At the r2SCAN level, Y<sub>5</sub>W<sub>2</sub>O<sub>12</sub> (C2/m) shows a calculated smallest valence-to-conduction band separation at the same k-point of 0.70 eV and a calculated E<sub>g</sub> (with SOC) of 0.64 eV.
According to revTPSS, F in an interstitial position in Zr<sub>4</sub>AlC<sub>3</sub> (P6<sub>3</sub>/mmc) (remark: in a cell of 48 atoms) has a F binding energy (one added atom) of 3.62 eV and an excess volume of the cell with one added F atom over the pristine cell of 2.0 Å³.
According to r²SCAN+rVV10, ordered Mg<sub>0.25</sub>Cd<sub>0.75</sub>Te (P-43m) has a zero-frequency permittivity ε(0) used in polaron modelling of 9.5 and a mean longitudinal optical phonon energy ħω_LO of 22 meV.
According to HSE06, Y<sub>5</sub>AuSe<sub>4</sub> (I4/m) has a calculated E<sub>g</sub> of 0.00 eV.
According to r²SCAN+rVV10, a (110) slab of Y<sub>2</sub>Cu<sub>2</sub>Ag (P4/mbm) has a surface energy σ of 1.41 J m⁻².
At the r²SCAN+rVV10 level, a (10-11) slab of NaSnN (P6<sub>3</sub>mc) (remark: may be polar) shows a surface energy σ of 1.03 J m⁻².
According to PET-MAD, by classical dynamics at 300 K, Rh<sub>2</sub>Si (Pnma) (temperature: 1600) has a linear thermal expansion coefficient at room temperature from molecular dynamics with a universal interatomic potential of 10.9 ppm/°C.
According to r2SCAN, Mg<sub>4</sub>Ti<sub>5</sub>NbO<sub>16</sub> (P1) has a V/N of 11.1 Å³ per atom.
At the r2SCAN level, the (001) surface of LuY17Bi6O36 (P1) (remark: may be polar) shows a surface energy σ of 1.11 J m⁻².
According to r²SCAN+rVV10, příbramite (CuSbSe2) (Pnma) has a density ρ of 6.05 g/cm3, an energy relative to competing phases of -10 meV per atom and a cohesive energy of 3.32 eV/atom.
At the r2SCAN level, Pd<sub>3</sub>AuGa<sub>4</sub> (R3) shows a density ρ of 10.83 g/cm3, an energy relative to competing phases of 17 meV per atom, a cohesive energy of 3.90 eV/atom and a density of states at the Fermi level of 0.17 per eV per atom.
At the band alignment in G0W0 (on r²SCAN's bands) level, a (100) slab of Bi<sub>2</sub>Sn<sub>2</sub>S<sub>5</sub> (Pnma) shows a quasiparticle ionisation energy (IE) from G_0W_0 of 5.77 eV and a G0W0 electron affinity of the most stable surface of 4.38 eV.
At the PBEsol level, a (11-20) slab of MoTe (P6<sub>3</sub>/m) shows a surface energy σ of 0.06 J m⁻².
According to HSE06, GeMo<sub>2</sub>O<sub>8</sub> (P2/c) has a total magnetic moment per atom of 0.00 Bohr magnetons per atom.
According to G0W0 with the Wannier-Mott model (from r²SCAN), alacranite (As<sub>8</sub>S<sub>9</sub>) (remark: with the binding by the Wannier-Mott model) has a calculated G0W0+BSE optical gap of 2.63 eV and a lowest direct excitonic transition energy from G₀W₀ and the Bethe–Salpeter equation of 2.63 eV.
At the r2SCAN level, a (331) slab of MgWRu<sub>2</sub> (Fm-3m) shows a vacuum work function of 4.20 eV.
At the r²SCANh level, Ba<sub>7</sub>SnTa<sub>16</sub>O<sub>48</sub> (P-31m) shows a V/N of 15.4 Å³ per atom.
At the r²SCAN+rVV10 level, a (010) slab of LuCrB<sub>4</sub> (Cmmm) (spin-restricted) shows a vacuum work function of 3.89 eV.
At the the study of doping limits (r²SCAN+rVV10, against HSE06's band edges) level, BiSnTe<sub>3</sub> (P-31m) shows a lowest Fermi level attainable by p-type doping, referenced to the VBM of -0.33 eV.
According to r²SCAN+rVV10, KTl(CN)<sub>4</sub> (I4<sub>1</sub>/a) has a formation energy per atom of 0.34 eV/atom.
According to r2SCAN, Mn3Nb(PO4)6 (R3) has a V/N of 12.4 Å³ per atom.
At the r2SCAN level, NaSbSe<sub>2</sub> (R-3m) shows a bulk modulus B<sub>0</sub> of 40 GPa.
At the r2SCAN level, a (301) slab of Pr<sub>3</sub>Si<sub>2</sub> (P4/mbm) shows a surface energy σ of 1.05 J m⁻².
At the r2SCAN level, SrCu<sub>2</sub>Al<sub>9</sub> (I4<sub>1</sub>/amd) shows a density ρ of 3.71 g/cm3, an energy relative to competing phases of 57 meV per atom, a cohesive energy of 3.66 eV/atom and a density of states at the Fermi level of 0.36 per eV per atom.
At the r²SCAN+rVV10 level, a (001) slab of ScVGe (I4/mmm) shows a vacuum work function of 2.96 eV.
According to r²SCAN+rVV10, Sn8Te7Se (R3m) has a bulk modulus B<sub>0</sub> of 37 GPa.
At the r2SCAN level, La3OsO7 (Cmcm) shows a formation energy per atom of -2.99 eV/atom.
At the r2SCAN level, a (310) slab of Zr<sub>3</sub>Al<sub>2</sub>N (P4<sub>1</sub>32) shows a surface energy σ of 1.91 J m⁻².
At the r²SCAN+rVV10 level, a (10-17) slab of Sc<sub>2</sub>AsTe (R-3m) shows a surface energy σ of 0.92 J m⁻².
According to r2SCAN, Ru<sub>2</sub>MnSn (Fm-3m) has a bulk modulus B<sub>0</sub> of 204 GPa.
According to r2SCAN, a (10-1) slab of La<sub>2</sub>MgTiO<sub>6</sub> (P2<sub>1</sub>/c) has a surface energy σ of 1.32 J m⁻².
At the r²SCAN+rVV10 level, the (001) surface of K2Hg3Ge2Se8 (Aea2) shows a surface energy σ of 0.36 J m⁻².